Simulation summary

| formula | space group | case | method | remark | result |
|---|---|---|---|---|---|
| T′-lanthanum copper oxide | I4/mmm | biaxially strained by -2% in the (001) plane | PBEsol | - | density of states within about 0.2 eV of the Fermi energy 0.103 states/eV per atom; strain-induced change in total energy 11.98 meV per atom; average in-plane stress (tensile positive) -7.015 GPa |
| Sc2SiSe | R-3m | - | AM05 | - | density of states within about 0.2 eV of the Fermi energy 0.283 states/eV per atom; Fermi-surface average of vF 4.813 10⁵ m/s |
| Mg-Rh-In compound Mg2Rh3In | Cmmm | - | r²SCAN | - | density of states within about 0.2 eV of the Fermi energy 0.371 states/eV per atom |
| Cr-Ru-Ga compound CrRu2Ga | Fm-3m | - | r²SCAN | doubtful | density of states within about 0.2 eV of the Fermi energy 1.083 states/eV per atom; spin polarization near the Fermi level 77.29 %; largest atomic spin magnetic moment 1.951 μB |
| Cu-Ag compound CuAg | Fd-3m | - | WC | doubtful | density of states within about 0.2 eV of the Fermi energy 0.317 states/eV per atom |
| Sr-Ga compound Sr3Ga4 | Immm | - | r²SCAN | - | density of states within about 0.2 eV of the Fermi energy 0.608 states/eV per atom |
| Ti3S2Se4 | P3m1 | - | rVV10 | - | density of states within about 0.2 eV of the Fermi energy 0.305 states/eV per atom; G_Hill 23.57 GPa; Hill Young's modulus EH 58.77 GPa; C11 114.3 GPa; C12 27.90 GPa; C13 15.14 GPa |
| AgCu2Al | P4/mmm | - | MS-B86bl | - | density of states within about 0.2 eV of the Fermi energy 0.278 states/eV per atom; Fermi-surface average of vF 10.87 10⁵ m/s |